DFT results

crystal & system & method & remark & result \\
\hline
amorphous oxide of Ga and Zn in the atomic ratio 2:1 & Ga atom (with a share of the trapped electrons; neighbours O at 1.87, 1.89 and 1.91 Å; nearest metal Ga at 2.42 Å; 1.74 Å from the defect) at an O vacancy holding one H (charge -1; as H on metal; the missing O was bonded to 3 Ga; nearest metals Ga at 1.5 Å, Ga at 1.7 Å, Ga at 2.1 Å, Zn at 3.6 Å and Ga at 3.6 Å) & r²SCAN & such values missed their lab check; a learned potential made the glass; metals trap two of the electrons & C_Q(⁷¹Ga) -18.0 MHz; asymmetry ηQ of the quadrupole coupling tensor 0.43 \\
amorphous oxide of In and Ga in the atomic ratio 1:5 & Ga atom (bonded to 4 O at 1.80 to 1.88 Å) (the lower in coupling of 2 such), defect-free, quenched sample 7 & LAK on r2SCAN geometries & such values missed their lab check; a learned potential made the glass & C_Q(⁷¹Ga) -20.2 MHz \\
amorphous oxide of Ga and Zn in the atomic ratio 5:1 & Ga atom (bonded to 6 O; 3.33 Å from the defect) at an O vacancy holding two H (charge 0; as two H on metals; the missing O was bonded to 3 Ga; nearest metals Ga at 1.7 Å, Ga at 1.9 Å, Ga at 2.0 Å, Ga at 3.2 Å and Zn at 3.2 Å) & r²SCAN & such values missed their lab check; a learned potential made the glass; includes a lasting rearrangement of the glass & C_Q(⁷¹Ga) 22.2 MHz; asymmetry ηQ of the quadrupole coupling tensor 0.35 \\
a-In–Ga–Zn–O with cation ratio In:Ga:Zn = 1:2:1 & Ga atom (bonded to 5 O; 3.76 Å from the defect) at an O vacancy (charge 0; the missing O was bonded to 1 In and 2 Ga; nearest metals Ga at 1.4 Å, Ga at 1.5 Å, In at 3.3 Å, In at 3.4 Å and Ga at 3.5 Å) & LAK on r2SCAN geometries & such values missed their lab check; a learned potential made the glass; includes a lasting rearrangement of the glass; the sign means little, as η is near 1 & C_Q(⁷¹Ga) -23.1 MHz \\
amorphous oxide of Ga and Zn in the atomic ratio 1:2 & Ga atom (bonded to 4 O; 2.78 Å from the defect) at interstitial H (charge -1; as a hydroxyl; nearest metals Ga at 2.5 Å, Zn at 2.6 Å, Zn at 2.7 Å, Zn at 2.8 Å and Ga at 2.8 Å) & r²SCAN & such values missed their lab check; a learned potential made the glass; metals trap two of the electrons, and in HSE06 such forms are almost never as stable as charge +1; the sign means little, as η is near 1 & C_Q(⁷¹Ga) 18.4 MHz; asymmetry ηQ of the quadrupole coupling tensor 0.93 \\
a-In–Ga–Zn–O with cation ratio In:Ga:Zn = 2:3:1 & Ga atom (bonded to 4 O; 3.48 Å from the defect) at an O vacancy holding two H (charge 0; as two H on metals; the missing O was bonded to 2 In and 2 Ga; nearest metals Ga at 2.2 Å, In at 2.3 Å, In at 2.4 Å, Ga at 2.5 Å and In at 3.4 Å) & r²SCAN & such values missed their lab check; a learned potential made the glass & C_Q(⁷¹Ga) -8.0 MHz; asymmetry ηQ of the quadrupole coupling tensor 0.16 \\
a-In–Ga–Zn–O with cation ratio In:Ga:Zn = 1:4:1 & Ga atom (bonded to 4 O; 2.28 Å from the defect) at an O vacancy (charge +2; the missing O was bonded to 3 Ga; nearest metals Ga at 1.7 Å, Ga at 2.3 Å, Ga at 2.3 Å, Ga at 3.4 Å and Ga at 3.6 Å) & HSE06 on r2SCAN geometries & such values missed their lab check; a learned potential made the glass & C_Q(⁷¹Ga) 29.2 MHz \\
amorphous oxide of Ga and Zn in the atomic ratio 1:1 & Ga atom (bonded to 4 O; 3.49 Å from the defect) at an O vacancy (charge +2; the missing O was bonded to 2 Ga and 1 Zn; nearest metals Ga at 2.0 Å, Ga at 2.1 Å, Zn at 2.5 Å, Ga at 3.3 Å and Ga at 3.4 Å) & HSE06 on r2SCAN geometries & such values missed their lab check; a learned potential made the glass & C_Q(⁷¹Ga) 11.8 MHz \\